| Formula | Space group | Case | Functional | Remark | Result |
|---|---|---|---|---|---|
| Be1 Mg3 Po4 | #215 | - | PBEsol | - | longitudinal speed of sound in a polycrystal 3.011 km/s; transverse speed of sound in a polycrystal 1.480 km/s; elastic Debye temperature 153.9 K |
| Al4 Cu7 Ga1 | #2 | - | PBEsol | - | formation energy -0.18 eV per atom |
| Au1 Si1 Y1 | #189 | (10-10) surface, film thickness 12.0 Å | HSE06 | - | work function 2.84 eV |
| Hf6C3N2O | C2/m | (100) surface, 6.8 Å film | r2SCAN+rVV10 | - | density of states within about 0.2 eV of the Fermi level 0.216 states/eV per atom |
| HfTaSe3Te | P3m1 | - | rVV10 | - | density of states within about 0.4 eV of the Fermi level 0.390 states/eV per atom |
| ZrIBr2 | Ama2 | - | r2SCAN+D3(BJ) | doubtful: the cell's symmetry or starting geometry may have kept it from a lower structure | density of states within about 0.4 eV of the Fermi level 0.524 states/eV per atom |
| Au3Ag8 | C2/m | - | r2SCAN+SOC | - | computed band gap 0.00 eV |
| La2 Mo1 O6 | #14 | neutral molybdenum antisite on the lanthanum site, simulation box of 36 atoms | r2SCAN | doubtful: two programs disagree under PBEsol | largest spin moment on one atom 1.689 μB |